Simulation summary

Task: estimate the r²SCAN result for orthorhombic ScNiBaS3 in Cmcm, orthorhombic.
Answer: ωp 1.21 eV, Fermi-surface rms average of vF 2.36 ×10⁵ m/s, ρ·λ 83.4 ×10⁻¹⁶ Ω m², min. plasma freq. 0.09 eV, ωp,max 2.08 eV and ρλ product along the best axis 28.4 ×10⁻¹⁶ Ω m²

Q: What does r²SCAN give for tetragonal AgPdTi in P4/nmm, tetragonal?
A: The calculated bandgap is 0.00 eV.

Q: What does r²SCAN give for monoclinic Sn2In4Ba3 in C2/m, monoclinic?
A: The PDOS(EF) of barium 5d orbitals per eV per atom of Ba is 0.44, the PDOS(EF) of indium 5s orbitals per eV per atom of In is 0.031, the PDOS(EF) of indium 5p orbitals per eV per atom of In is 0.29, the PDOS(EF) of tin 5s orbitals per eV per atom of Sn is 0.015 and the PDOS(EF) of tin 5p orbitals per eV per atom of Sn is 0.16.

As measured, GeSb4Te7 (amorphous) has an optical gap of 0.5 eV (film, optical transmission).
Q: What does GW (G0W0 from r²SCAN) give for hexagonal GeSb4Te7 in P-3m1?
A: The calculated bandgap is 0.54 eV.

Task: estimate the r²SCAN result for hexagonal BaH6F8 in P-62c, hexagonal.
Answer: atomic volume 10.9 Å^3/atom

Task: estimate the r²SCAN+U result for rhombohedral IrMn2Ra3O9 in R-3m, rhombohedral.
Answer: Mn spin moment magnitude (with SOC) 3.26 μ_B, Ir spin moment magnitude (with SOC) 0.84 μ_B and net spin magnetic moment including spin–orbit interaction 5.16 μB per formula unit

Task: estimate the r²SCAN+rVV10 result for monoclinic ScCu2Te3 in C2/m, monoclinic.
Answer: ωp 2.50 eV, Fermi-surface rms average of vF 3.95 ×10⁵ m/s, ρ·λ 32.1 ×10⁻¹⁶ Ω m², min. plasma freq. 1.74 eV, ωp,max 3.43 eV and ρλ product along the best axis 16.7 ×10⁻¹⁶ Ω m²

Task: estimate the r²SCAN shifted to the HSE06 gap result for trigonal TiZnTeO6 in P-31c, trigonal.
Answer: n(0) 2.09, electronic contribution to the dielectric constant 4.39, refractive index at a wavelength of 589 nm 2.15, birefringence Δn at long wavelengths 0.157, double refraction for 589 nm light 0.172 and Abbe number 25

Q: What does r²SCAN+rVV10 give for trigonal Ba6N3ClF2 in P-3m1, trigonal?
A: The electric field gradient Vzz at Cl is 1.52 ×10²¹ V/m², the quadrupole asymmetry parameter for chlorine is 0.00, the magnitude of the Cl quadrupole coupling constant is 3.00 MHz, the highest NQR transition frequency for Cl is 1.50 MHz, the electric field gradient Vzz at F is -0.49 ×10²¹ V/m² and the quadrupole asymmetry parameter for fluorine is 0.00.

Q: What does r²SCAN give for tetragonal In7Pt2Sc in I4/mmm, tetragonal?
A: The resistivity–mean free path product along the worst axis is 28.9 ×10⁻¹⁶ Ω m².

Q: What does r²SCAN give for tetragonal Rh5FeMg4 in P4/mmm, tetragonal (remark: metallic, and in good metals electrons carry most of the heat)?
A: The B/G is 1.90, the longitudinal acoustic velocity is 5.59 km s⁻¹, the transverse acoustic velocity is 3.11 km s⁻¹, the average speed of sound is 3.46 km s⁻¹, the characteristic Debye temperature Θ is 423 K and the minimum lattice thermal conductivity κ_min is 1.1 W/mK.

Q: What does r²SCAN give for monoclinic Zn9Cu3Mg in C2/m, monoclinic?
A: The hyperbolic spectral bandwidth Δ(ħω) is 0.00 eV and the average imaginary part of the interband relative permittivity (800–2500 nm) is 80.

Task: estimate the r²SCAN+rVV10 result for SrYAuTe2Se in Cmcm.
Answer: nearest-neighbour bond length d(Au–Se) 2.67 angstrom, nearest-neighbour bond length d(Au–Te) 2.73 angstrom, nearest-neighbour bond length d(Y–Se) 2.94 angstrom and nearest-neighbour bond length d(Sr–Se) 3.15 angstrom

Q: What does r²SCAN give for monoclinic Cr2ScK3S6 in C2/m, monoclinic?
A: The total magnetic moment per atom is 0.50 Bohr magnetons per atom.

Q: What does r²SCAN give for orthorhombic Al3MnY in Pnma, orthorhombic?
A: The n(Y 4d) per atom summed over filled states is 2.2, the occupied Y 4d band centre relative to EF is -1.98 eV, the n(Mn 3d) per atom summed over filled states is 5.8, the occupied Mn 3d band centre relative to EF is -2.63 eV, the n(Al 3p) per atom summed over filled states is 2.3 and the occupied Al 3p band centre relative to EF is -3.07 eV.

Q: What does r²SCAN+rVV10 give for rhombohedral YAsO3 in R-3, rhombohedral?
A: The ab-plane effective electron mass is 1.1 m₀ and the electron mass parallel to the c-axis is 1.2 m₀.